[SevenNet-0 (machine-learned potential)] tetragonal CeAgAuGa2 (space group P4/nmm) (remark: without LO-TO splitting): highest zone-center phonon = 217 cm-1
[r²SCAN] rhombohedral SrCdSSe (space group R3m) (remark: without LO-TO splitting): highest zone-center phonon = 223 cm-1
[PET-OMAD-S (machine-learned potential)] monoclinic Pb4Sn2S3Se3 (space group Cm) (remark: without LO-TO splitting): highest zone-center phonon = 205 cm-1
[GGA-PBEsol] rhombohedral ScYO3 (space group R-3) (remark: without LO-TO splitting): highest zone-center phonon = 611 cm-1
[HSE12s] tetragonal TaPd6Sb (space group P4/mmm) (remark: without LO-TO splitting): highest zone-center phonon = 213 cm-1
[SevenNet-l3i5 (machine-learned potential)] rhombohedral Ag3TeS3F (space group R3m) (remark: without LO-TO splitting): highest zone-center phonon = 337 cm-1
[PET-OMat-S (machine-learned potential)] rhombohedral Mn3NiS6 (space group R-3) (remark: without LO-TO splitting): highest zone-center phonon = 334 cm-1
[MACE-MPA-0 (machine-learned potential)] monoclinic ZrW2VC4 (space group C2/m) (remark: without LO-TO splitting): highest zone-center phonon = 673 cm-1
[GGA-PBEsol] trigonal RbNaIrF6 (space group P312) (remark: without LO-TO splitting): highest zone-center phonon = 593 cm-1
[PET-OMat-S+D3(BJ) (machine-learned potential)] triclinic C4H5N3Se (space group P-1), 4.5 GPa (remark: without LO-TO splitting): highest zone-center phonon = 3185 cm-1
[PET-OMAD-S (machine-learned potential)] tetragonal AgLiZnGeTe4 (space group I-4) (remark: without LO-TO splitting): highest zone-center phonon = 364 cm-1
[SevenNet-l3i5 (machine-learned potential)] monoclinic Li3MgPd4Zn4 (space group Cm) (remark: without LO-TO splitting): highest zone-center phonon = 398 cm-1
[rVV10] triclinic C11H6ClO3P (space group P-1) (remark: without LO-TO splitting): highest zone-center phonon = 3179 cm-1
[EAM (force field)] Co3Ni5 (space group P4/mmm) (remark: without LO-TO splitting): highest zone-center phonon = 318 cm-1
[PET-OMat-S (machine-learned potential)] cubic TiOsFeAl (space group F-43m) (remark: without LO-TO splitting): highest zone-center phonon = 331 cm-1
[MACE-MPA-0 (machine-learned potential)] rhombohedral KLi2LaBr6 (space group R3) (remark: without LO-TO splitting): highest zone-center phonon = 222 cm-1
[SevenNet-l3i5 (machine-learned potential)] trigonal Cd5NiO6 (space group P31m) (remark: without LO-TO splitting): highest zone-center phonon = 431 cm-1
[PET-OMat-S (machine-learned potential)] TaIr7 (space group Fm-3m) (remark: without LO-TO splitting): highest zone-center phonon = 195 cm-1
[GGA-PBEsol] orthorhombic Pt2Cu7 (space group Immm) (remark: without LO-TO splitting): highest zone-center phonon = 242 cm-1
[PET-OMat-S (machine-learned potential)] Co4In3Sn2Sb (space group P3m1) (remark: without LO-TO splitting): highest zone-center phonon = 214 cm-1
[MACE-MPA-0 (machine-learned potential)] orthorhombic Y2TiHf3Ir6 (space group Immm) (remark: without LO-TO splitting): highest zone-center phonon = 242 cm-1
[PET-OMat-S (machine-learned potential)] tetragonal KScTe4 (space group P4/nbm) (remark: without LO-TO splitting): highest zone-center phonon = 193 cm-1
[HSE] tetragonal Fe6AlSi (space group P4/mmm) (remark: doubtful: it relaxed to a cell whose proportions differ from the given one's by over 8%; without LO-TO splitting): highest zone-center phonon = 353 cm-1
[GGA-PBEsol] BaPdAuGa (space group R3m) (remark: without LO-TO splitting): highest zone-center phonon = 186 cm-1
[SevenNet-l3i5 (machine-learned potential)] CaAsF (space group Cmcm) (remark: doubtful: it relaxed to a cell whose proportions differ from the given one's by over 8%; without LO-TO splitting): highest zone-center phonon = 288 cm-1
[GGA-PBEsol] RbLiHgSe2 (space group I-4m2) (remark: without LO-TO splitting): highest zone-center phonon = 287 cm-1
[SevenNet-l3i5 (machine-learned potential)] Ca2CdCuO4 (space group Cmmm) (remark: without LO-TO splitting): highest zone-center phonon = 666 cm-1
[GGA-PBEsol] rhombohedral GaLuO3 (space group R3m) (remark: without LO-TO splitting): highest zone-center phonon = 676 cm-1
[r²SCAN] RTP (RbTiPO5), 2.5 GPa (remark: without LO-TO splitting): highest zone-center phonon = 1131 cm-1
[GGA-PBEsol] monoclinic InFeGaF6 (space group C2) (remark: without LO-TO splitting): highest zone-center phonon = 482 cm-1
[PET-MAD-S 1.6 (machine-learned potential)] PbZn7S7Se (space group P3m1) (remark: without LO-TO splitting): highest zone-center phonon = 322 cm-1
[SevenNet-0 (machine-learned potential)] monoclinic CaTa2Sb2O11 (space group Cm) (remark: without LO-TO splitting): highest zone-center phonon = 952 cm-1